First-principles data

| Crystal | Symmetry | Theory | Remark | net magnetic moment μ [μB/atom] |
|---|---|---|---|---|
| hexagonal iron aluminum telluride (Fe3AlTe2) | P6_3/mmc, no. 194 | r2SCAN | the magnetic order is undecided | 1.23 |
| monoclinic strontium aluminum niobium oxide (Sr4AlNbO8) | P2_1/c, no. 14 | r2SCAN+rVV10 | - | 0.00 |
| rhombohedral platinum lead sulfide (Pt3Pb2S2) | R-3m, no. 166 | r2SCAN | - | 0.00 |
| Rb2ZnBr4 | P21/m | r2SCAN+rVV10 | - | 0.00 |
| Cu2BeGeSe4 | I-42m | r2SCAN | - | 0.00 |
| SnTa2O6 | Pnma | r2SCAN | - | 0.00 |
| cubic zinc tin oxide (ZnSn3O6) | Ia-3, no. 206 | r2SCAN | - | 0.00 |
| rhombohedral SbOCl | R-3, no. 148 | optB88-vdW | - | 0.00 |
| triclinic bismuth platinum oxide (Bi7Pt10O24) | P1, no. 1 | PBEsol | - | 0.00 |
| Tm4S3 | R-3m | PBEsol | 4f moments left out | 0.00 |
| tetragonal gold mercury silicide (Au5HgSi) | P4/mmm, no. 123 | r2SCAN | - | 0.00 |
| Zn3TeO6 | Ia-3 | r2SCAN | - | 0.00 |